Calculated properties

Within rev-vdW-DF2, SiH3SiH2 adsorbed on Mo(110) precovered with 10.7 O per nm² (1.12 nm² cell) (remark: the layer rearranges into a higher form than its reference, and a lower one may exist; an adsorbed state may be short-lived; the layer has a lower arrangement that the search missed) is found to have an adsorbate net charge from Bader charge analysis of -0.22 e, an adsorption-induced work function change of -0.26 eV and a highest-frequency harmonic mode of the adsorbate of 2163 cm⁻¹.
Within r2SCAN+rVV10, HCN-adsorbed α-cristobalite SiO2 (101) surface, 4.9 single silanol groups/nm² (molecular adsorption, coverage 0.61 nm⁻²) is found to have a Q_Bader(adsorbate), net of 0.01 e and a vacuum level shift ΔE_vac due to adsorption of -0.08 eV.
aniline adsorbed on Si(100)-(2×1), with one Cl on each dimer atom (molecular adsorption, coverage 0.85 nm⁻²) was studied in r2SCAN+rVV10, where its Q_Bader(adsorbate), net equals 0.03 e and its vacuum level shift ΔE_vac due to adsorption equals 0.25 eV.
Within rev-vdW-DF2, CO adsorbed on O-precovered Ru(0001) with 9.8 O atoms per nm² (in-plane cell area 1.02 nm²) is found to have an adsorbate net charge from Bader charge analysis of -0.10 e, an adsorption-induced work function change of 0.01 eV and a highest-frequency harmonic mode of the adsorbate of 2013 cm⁻¹.
Within rev-vdW-DF2, IrF adsorbed on Ir(111) precovered with 3.9 CO per nm² (1.03 nm² cell) is found to have an adsorbate net charge from Bader charge analysis of -0.13 e, an adsorption-induced work function change of 0.24 eV and a highest-frequency harmonic mode of the adsorbate of 621 cm⁻¹.
Within rev-vdW-DF2, SiH2OH adsorbed on the Si-terminated (10-11) surface of hexagonal MoSi2 (remark: the surface itself rearranges; some starts fell apart, so it may be short-lived) is found to have an adsorbate net charge from Bader charge analysis of -0.52 e, a Δφ on adsorption at 1.07 nm² per adsorbate of -0.43 eV and a highest-frequency harmonic mode of the adsorbate of 3433 cm⁻¹.
Within rev-vdW-DF2, SiH2Cl adsorbed on Si-terminated C54-TiSi2(111) precovered with 4.4 CH3CH(CH3)O per nm² (1.36 nm² cell) (remark: the surface itself rearranges; the layer has a lower arrangement that the search missed; the search may have missed a lower arrangement of the layer) is found to have an adsorbate net charge from Bader charge analysis of -0.60 e, an adsorption-induced work function change of 0.51 eV and a highest-frequency harmonic mode of the adsorbate of 2110 cm⁻¹.
Within r2SCAN+rVV10, OH adsorbed on amorphous Si2N2O with 1.7 NH2, 3.4 OH and 3.4 NH per nm² (molecular adsorption, coverage 0.85 nm⁻²) (remark: one small patch, and a learned potential made the glass; the surface is metastable, as it has a lower form; a bond of the surface opens) is found to have a Q_Bader(adsorbate), net of -0.85 e, a vacuum level shift ΔE_vac due to adsorption of 0.16 eV and an adsorbate magnetic moment, Hirshfeld spin analysis, magnitude of 0.00 Bohr magnetons.
CH2 adsorbed on hydroxylated monoclinic ZrO2(-111), with 4.5 bridging OH per nm² (coverage 0.75 per nm², intact) was studied in r2SCAN+rVV10, where its Q_Bader(adsorbate), net equals -0.01 e, its vacuum level shift ΔE_vac due to adsorption equals -0.07 eV and its adsorbate magnetic moment, Hirshfeld spin analysis, magnitude equals 0.00 Bohr magnetons.
Within rev-vdW-DF2, SiH2OH adspecies on the Si termination of Mo5Si3(110) is found to have an adsorbate net charge from Bader charge analysis of -0.16 e, a Δφ on adsorption at 1.01 nm² per adsorbate of 0.21 eV and a highest-frequency harmonic mode of the adsorbate of 3673 cm⁻¹.
Within rev-vdW-DF2, CH3CCHC(CH3)O adsorbed on Al-terminated RuAl(100) is found to have an adsorbate net charge from Bader charge analysis of -2.16 e, a Δφ on adsorption at 1.07 nm² per adsorbate of 0.42 eV and a highest-frequency harmonic mode of the adsorbate of 3023 cm⁻¹.
C2H6 adsorbed on Si0.5Ge0.5(100) with OH on the Si and H on the Ge of each dimer, on alternate sides of the row (molecular adsorption, coverage 0.82 nm⁻²) was studied in r2SCAN+rVV10 (remark: one random arrangement of the alloy), where its Q_Bader(adsorbate), net equals 0.00 e and its vacuum level shift ΔE_vac due to adsorption equals 0.03 eV.